DFT results

We ran r2SCAN+rVV10 on polar orthorhombic HfO2 (space group 29) with cation-site Sr at 6.25% and compensating O vacancies on 3.12% of the O sublattice (stress-free, one quasi-random Hf30Sr2O62 cell) and found that its mean Born charge of strontium is 2.65 e, its mean Born charge of hafnium is 5.14 e and its mean Born charge of oxygen is -2.57 e.
We ran HSE06//r2SCAN+rVV10 on Cl-adsorbed β-Si3N4(10-10) (3.0 atoms/nm² added to the pristine surface) (1.32 nm² cell) (remark: a rebuilt layer, which a real surface needn't reach) and found that its change in the vacuum level from the unmodified surface, with potentials aligned deep in the slab is -0.06 eV.
We ran scalar-relativistic MP2 on a free pair of neutral xenon and bismuth atoms (lowest electronic state found, classical scattering by the repulsive part of the potential, by centre-of-mass energy) (remark: not checked against measurements) and found that its transport cross section at 100 eV is 6.64 Å² and its transport cross section at 300 eV is 4.21 Å².
When wurtzite Al0.75Sc0.25N with Lu on 12.5% of the cation sites (stress-free, one quasi-random Al30Sc12Lu6N48 cell) is calculated with PBEsol (remark: the same calculation in r2SCAN+rVV10 missed its lab check), the high-frequency dielectric constant perpendicular to the c axis is 5.52 and the optical dielectric constant along the c-axis is 5.86.
When AlMe2Cl adsorbed on fluorinated α-Al2O3(0001), with 15.3 bridging F per nm² (coverage 0.73 per nm², intact) is calculated with r2SCAN+rVV10, the adsorption-induced deformation energy of the surface is 0.02 eV, the adsorbate contribution to the deformation energy is 0.02 eV, the adsorbate-surface interaction energy relative to the deformed fragments is -0.46 eV and the nonlocal dispersion contribution to the adsorption energy is -0.28 eV.
When an anti-aligned van der Waals bilayer of PtS2 with an AbC bottom layer and a CbA top layer (at +2% biaxial strain, sites lettered from the bottom, anions in capitals) is calculated with LDA (remark: not checked against measurements), the total energy minus that of the AbC AcB-stacked structure is 126.84 meV per unit cell and the interlayer separation measured between the facing planes of atoms is 3.631 Å.
When W(NtBu)2(NMe2)2 adsorbed on TiN(111), with a full layer of O in the places of the next N (coverage 0.68 per nm², intact) is calculated with r2SCAN+rVV10 (remark: an idealized termination; a bond of the surface opens), the net charge of the adsorbed species by Bader partitioning is 0.27 e and the work function change upon adsorption is -2.00 eV.
When NH2 on Co/Si-terminated CoSi2(110) is calculated with optB88-vdW//rev-vdW-DF2 (remark: the same calculation in rev-vdW-DF2 missed its lab check), the formation energy (reference species: NH3(g), H2(g)) is -1.06 eV.